DFT results

r2SCAN meta-GGA predicts that Si at the Σ11 (113)[1-10] symmetric tilt grain boundary in fcc Rh (1.19 solute atoms per nm²) (remark: this method missed its lab check) has a minimum segregation energy over all sites, relative to the most stable bulk Rh site (negative if bound) of -0.30 eV.

ωB97M-V//ωB97X-D3(BJ) gives gaseous Sn(OMe) (name: methoxotin) (remark: not checked against measurements) an ionization energy without geometry relaxation of 6.73 eV, a first adiabatic ionization energy of 6.41 eV, an EA_vert of 0.74 eV, an adiabatic electron affinity of 0.89 eV and a vertical detachment energy of the anion of 0.98 eV.

PBEsol + Landauer transport predicts that S on the Si site at the (110) twin boundary in MnP-type NiSi (number of solute atoms per unit GB area = 1.47 nm⁻²) (remark: the same calculation in r2SCAN missed its lab check on pure metals' clean boundaries; may not be converged) has an impurity-induced excess boundary resistance (resistance × area) of 0.14 fΩ m², an AR of 1.29 fΩ m², a mean electron reflectivity of 44.4 % and a ballistic Landauer conductance per unit area of 0.3434 ×10¹⁵ S/m².

r2SCAN+rVV10 predicts that the ligand transfer F* + TiCl4 → Cl* + TiFCl3, which hands Cl to a top Zn atom (originally bonded to 4 F and 1 O) on fluorinated (10-10)-oriented wurtzite ZnO, fluorine areal density 11.9×10¹⁴ cm⁻² (1.34 nm² supercell) (remark: this method missed its lab check on barriers; a higher saddle may lie on the way; a ligand has nearly transferred in the adsorbed state; a lower path may exist; the barrier may be largely the molecule's release from another site; the saddle covers only part of the step; the surface is metastable, as it has a lower form) has an energy barrier from the adsorbed state of 0.96 eV.

r2SCAN meta-GGA predicts that a Zn atom (bonded to 4 O; 3.61 Å from the defect) at an O vacancy (charge +2; the missing O was bonded to 1 In and 2 Ga; nearest metals Ga at 1.6 Å, Ga at 2.1 Å, In at 2.3 Å, In at 3.3 Å and Zn at 3.6 Å) in a-InGaZnO4 obtained at a quenching rate of 270 K ps⁻¹ (remark: such values missed their lab check; a learned potential made the glass; includes a lasting rearrangement of the glass) has a nuclear quadrupole coupling constant C_Q of ⁶⁷Zn of 20.3 MHz and a quadrupolar asymmetry of 0.32.

LAK on r2SCAN geometries gives an In atom (neighbours O at 2.09, 2.10, 2.11, 2.18 and 2.24 Å; nearest metal Ga at 3.19 Å; 4.28 Å from the defect) at an O vacancy (charge +1; the missing O was bonded to 1 In and 3 Ga; nearest metals Ga at 1.9 Å, Ga at 2.2 Å, Ga at 2.3 Å, In at 2.5 Å and Ga at 3.4 Å) in amorphous In-Ga-O with In:Ga = 1:5 (remark: not checked against measurements; a learned potential made the glass; the isotropic part lacks core polarization; this form is never the stable one in HSE06) a ¹¹⁵In isotropic hyperfine coupling constant of 95.0 MHz, a principal hyperfine parameter A_ii of ¹¹⁵In (smallest in magnitude) of 93.0 MHz, a ¹¹⁵In A-tensor principal value (middle by absolute value) of 93.0 MHz and a ¹¹⁵In hyperfine coupling tensor principal component (largest in magnitude) of 99.0 MHz.

rev-vdW-DF2//r2SCAN+rVV10 predicts that the reaction [C5H7O2]* + Ru(tmm)(CO)3 → [C5H7O2]Ru(tmm)(CO)2* + CO (Ru(tmm)(CO)3 = tricarbonyl(trimethylenemethane)ruthenium) at a full inhibitor layer of acetylacetone (enol) (bound by Hacac + OH* → C5H7O2* + H2O; 2.8 per nm²), less one molecule per cell, on wurtzite CoO(0001) with 5.7 bridging OH per nm² (a model of cobalt's native oxide) (1.40 nm² cell) (remark: not checked against measurements; a higher saddle may lie on the way; this method nearly closes the oxide's gap) has a saddle-point energy relative to the isolated reactants of 2.15 eV and a reaction barrier from the adsorbed state of 2.63 eV.

LC-ωPBE-D3(BJ)/SMD//B3LYP-D4 gives the aqueous cleavage of the Ge-Si bond of Ge(OSiH3)(SiH3)2-SiH3 (a cluster model of SiGe under its native oxide) by HF2⁻ (3 further explicit waters, etchant at 1 mol/L, an alternative to the lowest path found, direct path with no adduct) (remark: this method missed its lab check; ωB97M-V's barriers for Ge and SiGe are far above those from measured etch rates) an activation free energy at 25 °C (largest rise from the reactants or any earlier minimum) of 167.6 kJ/mol.